Calculated properties

When [Ru(C5H7O2)(H2O)4]⁺ dissolved in water (octahedral, singlet, ligand bound by 2 carbonyl O; ligand, in any protonation state: acetylacetonate) is calculated with B3LYP-D4/C-PCM with 12 explicit outer waters, the mean bond length from Ru to the ligand's carbonyl O is 2.040 Å, the Ru–water bond distance (avg.) is 2.162 Å, the number of H-bonds donated to outer-shell waters is 7 and the count of accepted hydrogen bonds from outer-sphere water is 5.